Ga3Al3Sb2PAs3 (space group Cm), +3% uniaxial strain along [100], other dimensions held
functional: optB88-vdW
mean electron effective mass: 0.07 electron masses

post-aragonite calcium carbonate, at a pressure of 8 GPa
functional: rSCAN
remark: doubtful
mean electron effective mass: 1.80 electron masses

C10H6Br6N2O2 (space group P-1, no. 2)
functional: r2SCAN+D3(BJ)
mean electron effective mass: 1.80 electron masses

ordered BaS0.25Se0.75 (space group R-3m, no. 166)
functional: LDA (VWN)
mean electron effective mass: 0.42 electron masses

AlGa2PSe3 (space group Cm, no. 8)
functional: GGA-PBEsol
mean electron effective mass: 0.13 electron masses

Pb3Be3S2Se4 (space group Cm), +1.5% uniaxial strain along [010]
functional: LDA (VWN)
remark: doubtful
mean electron effective mass: 0.86 electron masses

cesium tetrathioarsenate (space group I-43m, no. 217)
functional: AM05
mean electron effective mass: 0.64 electron masses

C4H12I4N2 (space group P-1)
functional: rVV10
remark: doubtful
mean electron effective mass: 1.25 electron masses

beta-oxygen (space group R-3m, no. 166)
functional: MS1
remark: doubtful
mean electron effective mass: 3.51 electron masses

C8H32B6CrO2 (space group P2_1/c, no. 14), at a pressure of 1.5 GPa
functional: optB88-vdW
remark: not the ground state; doubtful: the cells may be in different spin or electronic states, so their differences needn't come from the stated change
mean electron effective mass: 6.67 electron masses

cesium manganese bromide (space group Pm-3m, no. 221), at the lattice parameters of CsMnCl3
functional: GGA-PBEsol
remark: doubtful
mean electron effective mass: 4.42 electron masses

CFN (space group Imm2, no. 44)
functional: r2SCAN+D3(BJ)
mean electron effective mass: 0.77 electron masses

K3BP2 (space group C2/c, no. 15)
functional: GGA-PBEsol
remark: doubtful
mean electron effective mass: 0.74 electron masses

ordered W0.5Mo0.5Te2 (space group Cmm2, no. 35)
functional: r2SCAN+rVV10
mean electron effective mass: 0.59 electron masses

Cs3PoF (space group Pm-3m)
functional: r2SCAN meta-GGA
mean electron effective mass: 0.22 electron masses

In2CS (space group I-42d, no. 122)
functional: GGA-PBEsol
mean electron effective mass: 0.07 electron masses

ZnPb2O3 (space group P-3m1, no. 164)
functional: r2SCAN meta-GGA
remark: doubtful: the gap is so narrow that the bands may be inverted
mean electron effective mass: 0.28 electron masses

3R-molybdenum diselenide, ε = +2% along [0001], all other strain components zero
functional: vdW-DF-cx
mean electron effective mass: 0.63 electron masses
experimental value: MoSe2 (P63/mmc): electron mass = 0.8 m_e (monolayer)

MnCdSe2 (space group Cm, no. 8), +0.8% equibiaxial strain in (001)
functional: DFT-LDA
mean electron effective mass: 0.12 electron masses

3R-molybdenum disulfide, sheared by +6.75% between the [11-20] and [0001] axes
functional: HSE06+D3
remark: doubtful
mean electron effective mass: 0.60 electron masses
experimental value: MoS2 (P63/mmc): electron mass = 0.85 m_e (approximate, electron-doped surface layer, density of order 1e13 cm-2, ARPES)

beryllium diphosphide (space group P2_1/c, no. 14), at a pressure of 5 GPa
functional: MS2
remark: doubtful
mean electron effective mass: 0.45 electron masses

PdRb2S2 (space group Cmc2_1, no. 36)
functional: vdW-DF3-opt1
mean electron effective mass: 0.76 electron masses

Al2Ga2Te5Se (space group P1, no. 1)
functional: r2SCAN meta-GGA
mean electron effective mass: 0.24 electron masses

Y2SeH4 (space group R-3m, no. 166)
functional: PBEsol+SOC
mean electron effective mass: 0.51 electron masses

CBrAs (space group R3m, no. 160)
functional: DFT-LDA
mean electron effective mass: 0.77 electron masses

TlH2N (space group P21/m), +1.5% biaxial strain in the (001) plane
functional: r2SCAN-L
remark: doubtful: a label or description may not fit the structure that was computed
mean electron effective mass: 0.36 electron masses

CsBrCl2 (space group P63/mmc)
functional: HSE06 hybrid DFT
mean electron effective mass: 1.30 electron masses

Pb4ZnS4Se (space group P1, no. 1)
functional: N12
remark: doubtful
mean electron effective mass: 0.27 electron masses

spinel zinc gallate (space group Fd-3m, no. 227)
functional: PBEsol+U
mean electron effective mass: 0.24 electron masses

anorpiment (arsenic trisulfide) (space group P-1, no. 2), at a pressure of 1 GPa
functional: rev-vdW-DF2
mean electron effective mass: 0.55 electron masses

KLaTi2O6 (space group Amm2), on the lattice of KLaHf2O6
functional: GGA-PBEsol
mean electron effective mass: 2.03 electron masses

C32H30O8S2 (space group P-1, no. 2), at a pressure of 2 GPa
functional: r2SCAN+D3(BJ)
remark: doubtful
mean electron effective mass: 3.67 electron masses